[rev-vdW-DF2] substitutional Ge replacing one Si atom at a depth of 5.4 Å beneath the Si-terminated C49-TiSi₂(021) surface, a < c < b setting (remark: this method missed its lab check on pure metals; the real surface would probably be partly covered by its own adatoms): substitution energy E_sub (Ge on the Si site, elemental solid reference states) = 0.26 eV
[LAK on r2SCAN geometries] non-crystalline In-Zn oxide of metal composition In:Zn = 2:1, Zn atom (bonded to 3 O; 3.98 Å from the defect) at interstitial H (charge -1; as H on metal; nearest metals In at 1.7 Å, Zn at 1.8 Å, In at 2.1 Å, In at 3.3 Å and In at 3.4 Å) (remark: such values missed their lab check; a learned potential made the glass; usually not the lowest form at this charge): C_Q(⁶⁷Zn) = 51.8 MHz
[PBEsol] diffusion of the interstitial Cu along the Σ3 (111)[1-10] symmetric tilt grain boundary in rock-salt TiN (remark: not checked against measurements): E_seg relative to the same defect in bulk TiN (negative = bound) = -0.11 eV
[HISS] wurtzite GaN (space group P63mc), Fe on Ga's site next to a vacancy of N, net spin 5 μB at charge +3 and 4 μB at charge +2, in a metastable form at charge +2 (remark: such values missed their lab check): full width at half maximum of the emission band at 0 K for electron capture at charge +3 = 0.46 eV
[HSE06] hafnon (hafnium silicate), Si(Hf)–Hᵢ pair, charge +2, spin 1/2, about C1 symmetry, nucleus: Hf with 8 O at 2.05 to 2.56 Å, 2.15 Å from the atom with the most spin (remark: the isotropic part lacks core polarization): hafnium-177 hyperfine interaction tensor eigenvalue closest to zero = -15.1 MHz, ¹⁷⁷Hf A-tensor eigenvalue of intermediate magnitude = -16.4 MHz, ¹⁷⁷Hf A-tensor eigenvalue of largest magnitude = -17.3 MHz
[r2SCAN with HSE06 band edges] Al₇BN₈ (space group Cm, No. 8), Ruᵢ center, atomically ordered alloy, growth limit most favourable to defect formation, ruthenium chemical potential of 0 eV measured from the element (remark: a lower state may be missing; an unsure finite-size correction; not checked against measurements): defect formation energy ΔHD,q (q = +4, EF = EV) = -0.68 eV, defect formation energy ΔHD,q (q = +3, EF = EV) = -0.60 eV
[LAK on r2SCAN geometries] non-crystalline Ga-Zn oxide of metal composition Ga:Zn = 1:2, O atom (bonded to 4 Zn at 1.95 to 2.01 Å), pristine, quenched model 6 (remark: such values missed their lab check; a learned potential made the glass): electric quadrupole coupling constant C_Q of the O-17 nucleus = 2.66 MHz
[PBE0-D3(BJ) on r2SCAN+rVV10 geometries] Si₂₂C₂₂O₃₃H₆₆ supercell representing low-k OSG (SiCOH) with one terminal methyl per Si, reaction Si-CH3 + CH3OH → Si-OCH3 + CH4 of one molecule with one Si-CH3 bond, attack on Si bonded to 3 O and 1 C, cleaving one 1.85 Å bond to C that carries 3 H and 1 Si, at 111°, 111° and 112° to that bond, site chosen for low product energy (remark: the same calculation in r2SCAN+rVV10 missed its lab check on reaction energies; the glass is a bond-switching model): reaction energy E_rxn (w.r.t. the isolated molecule and bare glass, by-product outgassed, negative if downhill) = -1.28 eV
[PBEsol] diffusion of the pair of substitutional Cu and a vacancy on Ta sites in bulk WC-type TaN (remark: not checked against measurements; not relaxed in its magnetic state): E_mig = 3.12 eV
[r2SCAN+rVV10] C2H6 adsorbed on bare GaAs(110), coverage 0.74 per nm², intact (remark: this method missed its lab check): adsorption energy, negative when adsorption is favourable = -0.28 eV
[r2SCAN] amorphous Ga₂O₃, Ga atom (bonded to 4 O; to 5 O without the defect; 3.47 Å from the defect) at an O vacancy (charge 0; the missing O was bonded to 3 Ga; nearest metals Ga at 1.6 Å, Ga at 1.7 Å, Ga at 1.8 Å, Ga at 3.2 Å and Ga at 3.4 Å) (remark: such values missed their lab check; a learned potential made the glass): quadrupole interaction constant C_Q of the ⁷¹Ga nucleus = 26.9 MHz, quadrupolar asymmetry parameter ηQ = 0.01
[LAK on r2SCAN geometries] non-crystalline In-Zn oxide of metal composition In:Zn = 5:1, Zn atom (bonded to 4 O; 2.03 Å from the defect) at an O vacancy (charge +2; the missing O was bonded to 1 In and 2 Zn; nearest metals Zn at 2.0 Å, Zn at 2.1 Å, In at 2.3 Å, Zn at 3.2 Å and In at 3.6 Å) (remark: such values missed their lab check; a learned potential made the glass): C_Q(⁶⁷Zn) = -27.8 MHz
[rev-vdW-DF2] P penetration TS at TaSi₂(101̄2) (Si-terminated), 1.0 P/nm², most stable subsurface site at depth ≤ 2.15 Å ↔ most stable site at depth 2.15–4.3 Å (remark: the saddle leads to a state with a displaced host atom): perpendicular height of phosphorus measured from the outermost atoms of the clean surface = -3.81 Å, shortest P–Si distance = 2.16 Å, shortest P–Ta distance = 2.28 Å, partial charge on P from Bader analysis = -1.38 e
[HSE06] 4H-SiC (space group P63mc), Pt on Si's site, 4H polytype, charge -1, spin 3/2, on the hexagonal site of Si, about C3v symmetry, nucleus: Si with 4 C at 1.84 to 1.90 Å, 3.11 Å from the atom with the most spin, mean of 3 alike (remark: the isotropic part lacks core polarization): smallest-magnitude principal value of the ²⁹Si hyperfine tensor = -2.65 MHz, ²⁹Si hyperfine parameter A2 (principal values ordered by magnitude) = -3.12 MHz, largest-magnitude principal value of the ²⁹Si hyperfine tensor = -4.22 MHz
[LDA + Landauer transport] Co at the Σ9 (114)[11̄0] symmetric tilt boundary in face-centred cubic Rh, substitutional at Rh site, 3.26 solute atoms/nm² (remark: the same calculation in r2SCAN missed its lab check on pure metals' clean boundaries; the functionals differ widely on the added resistance; what a magnetic solute adds depends strongly on the functional; may not be converged): spin-up resistance-area product = 0.894 fΩ m², spin-down channel area-specific resistance = 0.898 fΩ m²
[rev-vdW-DF2] Al(N(CH3)2)2(acac) adsorbed on Al-terminated Ni2Al3(10-11), acac: acetylacetonate: ZPE change on adsorption = 0.02 eV, Bader net charge Q_ads = -1.84 e, ΔWF on adsorption, 1.93 nm² per adsorbate = -0.56 eV, maximum harmonic vibrational wavenumber of the adsorbate = 3060 cm⁻¹
[r2SCAN] Pt at the Rh(111)/α-Al₂O₃(0001) coincidence interface with Al-terminated α-Al₂O₃, solute at its lowest-energy site, one per 0.75 nm², with Al₂O₃ strained -2.2% and -2.2% to fit a 3:1 surface-cell match at 30° rotation (remark: an idealized interface, with no sites tried inside the Al2O3; the host has moments that may be an artifact): d_min(Pt-O) at the Pt solute = 2.48 Å, d_min(Pt-Al) at the Pt solute = 2.53 Å, d_min(Pt-Rh) at the Pt solute = 2.63 Å, magnetic moment of the Pt solute (Hirshfeld) = 0.01 μB, atomic volume of the Pt solute (Voronoi) = 14.0 Å3
[r2SCAN] V_Ga near the Al₂SiO₅/(0001)-oriented GaN interface, 1.5 Å into the GaN from interface 2, the N face, (000-1), of GaN against Al2SiO5, at a site bonded to 4 N, Fermi level at the VBM of GaN, against α-Ga (remark: one site in one model; the defect moves or rebonds away from this site; not checked against measurements): formation energy of the defect with charge q = +2 = 4.25 eV, formation energy of the defect with charge q = +1 = 5.45 eV
[HSE06 on r2SCAN geometries] non-crystalline In-Ga oxide of metal composition In:Ga = 3:1, In atom (bonded to 5 O; 3.38 Å from the defect) at an O vacancy holding one H (charge +1; as H on metal; the missing O was bonded to 3 In and 1 Ga; nearest metals In at 2.1 Å, Ga at 2.2 Å, In at 2.2 Å, In at 2.5 Å and In at 3.4 Å) (remark: such values missed their lab check, which had only other elements; a learned potential made the glass): C_Q (e²qQ/h) of ¹¹⁵In = 303 MHz
[r2SCAN+rVV10] (0001)-oriented wurtzite Al₀.₆₇Sc₀.₃₃N between shorted (110)-oriented molybdenum electrodes, 8 cation planes thick, ordered alloy with zigzag chains of the rarer cation, at -2% biaxial strain, bcc Mo strained to fit the film, abrupt single-domain model, planes counted from the interface that the polarization points away from (remark: not checked against measurements; the electrode is strained by up to 6.3%): LDOS at EF (cation plane 7) = 0.0096 per eV per cation, LDOS at EF (cation plane 8) = 0.048 per eV per cation
[r2SCAN] cobalt monosilicide (space group P2₁3, No. 198), Pᵢ center, preferred site: substitutional P_Si with a Si_Co antisite and an off-lattice Co, nearest neighbours of P: 6 Co, 2 Si, P supplied by PH₃, H₂ as by-product (remark: not checked against measurements): solution energy E_sol excluding zero-point energy = 5.92 eV, zero-point-corrected energy of solution ΔE_sol = 5.76 eV
[r2SCAN-D4//ωB97X-D3(BJ)] exchange reaction WO₂Cl₂(g) + SiH(CH₃)₃(g) → WH(O)₂Cl(g) + SiCl(CH₃)₃(g) (remark: not checked against measurements): molar reaction enthalpy ΔrH at T = 298 K = 22.0 kJ mol⁻¹
[r2SCAN+rVV10 on rescaled rev-vdW-DF2 geometries] δ-Ni₂Si(100), Ni termination, with Cl in a subsurface interstitial site, b<a<c axes, Cl at 1.9 atoms per nm², lowest-energy site in the 2.15–4.3 Å depth range (remark: the same calculation in rev-vdW-DF2 missed its lab check on pure metals; a whole plane shifted sideways, so it may depend on the slab's size; metastable, as a structure with a displaced host atom lies over 1 eV lower): energy relative to the Cl adatom = 8.22 eV
[PBEsol] RhAl (space group Pm-3m), randomly placed Si atoms on Al sites, 6.1 per 100 lattice sites, or 12% of the Al sites: N(EF) = 0.48 states/(eV atom)
[r2SCAN] amorphous In-Ga-Zn-O (In:Ga:Zn = 1:4:1), O atom (neighbours Ga at 1.86 Å (which has 4 O), Ga at 1.96 Å (3 O), In at 2.14 Å (6 O); 2.28 Å from the defect) at an O vacancy (charge 0; the missing O was bonded to 3 Ga; nearest metals Ga at 1.2 Å, Ga at 1.7 Å, Ga at 3.0 Å, Zn at 3.1 Å and Ga at 3.5 Å) (remark: such values missed their lab check; a learned potential made the glass): electric quadrupole coupling constant C_Q of the O-17 nucleus = 5.51 MHz, quadrupolar asymmetry parameter ηQ = 0.64
[r2SCAN on HSE06 geometries] rutile titanium dioxide, Ru(Ti) center, charge 0, spin 1, about D2h symmetry, nucleus: O with 3 Ti at 1.94 to 1.98 Å, 4.58 Å from the atom with the most spin, mean of 8 alike: ¹⁷O quadrupolar coupling constant CQ = 1.35 MHz, Voronoi spin population of the atom = 0.003 electrons
[r2SCAN] titanium aluminum nitride (Ti₂AlN) (space group P6₃/mmc, No. 194), Y(Ti) center: q_Bader(Y) = 1.48 e, Y site moment, m(Y) = 0 μB, defect relaxation volume = 12.7 Å3, shortest Y-N interatomic distance = 2.29 Å, shortest Y-Al interatomic distance = 2.87 Å
[PBEsol on HSE06 geometries] cubic yttrium oxide (space group Ia3̄, No. 206), Hf(Y)–Hf(Y) pair, charge -1, spin 1/2, on the Y site with 6 O at a mean 2.28 Å and the Y site with 6 O at a mean 2.28 Å, about C1 symmetry, nucleus: Y with 6 O at 2.28 to 2.36 Å, 3.84 Å from the atom with the most spin: Voronoi spin population of the atom = 0.132 electrons
[rev-vdW-DF2//r2SCAN+rVV10] (110) surface of MgF₂, reaction Mg* + F* + Zn(C2H5)2(g) → Mg(C2H5)* + ZnF(C2H5)(g) at a top Mg atom (originally bonded to 5 F), 1.58 nm² slab cell (remark: not checked against measurements): energy of reaction for ligand uptake = 2.30 eV
[PBE0-D3(BJ)/SMD//B3LYP-D4] the aqueous cleavage of the Zn-S bond of Zn(OH)(H2O)2-SH (a cluster model of ZnS) by HBr, 3 further explicit waters, etchant at 1 mol/L, its parts already together, direct path with no adduct (remark: this method missed its lab check; the metal has fewer neighbors than in many solids, so may react far more easily than its film; the metal may hold too few waters; ωB97M-V's barriers on metals are below measured ones): Gibbs free energy barrier at 25 °C (largest rise from the reactants or any preceding minimum, including off-path minima) = 69.6 kJ mol⁻¹, common logarithm of the transition-state theory (TST) rate per bond per second with 1 molar pre-associated etchant at 25 °C = 0.6
[rev-vdW-DF2] Ru(Me-amd)2(CO)2 adsorbed on Ru(0001), Me-amd: N,N'-dimethylacetamidinate: ZPE change on adsorption = 0.03 eV, ΔWF on adsorption, 1.59 nm² per adsorbate = -1.15 eV
[r2SCAN ΔSCF] non-crystalline Ga-Zn oxide of metal composition Ga:Zn = 1:1, Ga atom (neighbours O at 1.81, 1.82, 1.83 and 1.86 Å; nearest metal Zn at 2.81 Å; 2.29 Å from the defect) at interstitial H (charge +1; as a hydroxyl; nearest metals Ga at 2.3 Å, Ga at 2.3 Å, Zn at 2.4 Å, Ga at 2.7 Å and Zn at 3.0 Å) (remark: not checked against measurements; a learned potential made the glass; includes a lasting rearrangement of the glass; without the cell's charged background, about 0.2 eV higher per unit of positive charge): Ga 2p core-level binding energy shift relative to the Ga average in the defect-free film = -0.14 eV